Calculated properties

Calculations on Co₄Ag₄Cu₃Ru [#8] with GGA-PBEsol yield an average volume per atom of 13.2 A^3/atom.
Calculations on a (010)-oriented FrSeO₂F surface [#11] (thickness t = 13.2 Å) with sX-LDA yield an ionization potential (IP) of 7.60 eV.
With DFT-LDA, we obtain for a Bi_Ca center in perovskite calcium titanium trioxide [#62] (dopant: Bi, 25%) (remark: doubtful) a net μ_spin per cell of 0.000 μB and a maximum local spin moment of 0.000 μB.
Calculations on the (010) surface of In2Ga3P4As [Cm] (4.0 Å film) with HSE yield an E_surf of 0.54 J m-2.
With r²SCAN, we obtain for a V_In[0] center in In₃BN₄ [#215] (supercell size: 64 atoms, reference: pure elements) an E_f of 5.15 eV.
With GGA-PBEsol, we obtain for Ta₅V₃Mo₄Os₄ [#215] an average volume per atom of 15.2 A^3/atom.
Calculations on a Pt_Au center (site 2 of 3) in Au₆Si [#123] (1 in every 24 substituted) with r²SCAN yield a substitution energy of 0.29 eV.
With HSE, we obtain for SrVSbO₆ [#8] (remark: doubtful) an electron band mass of 3.93 mₑ.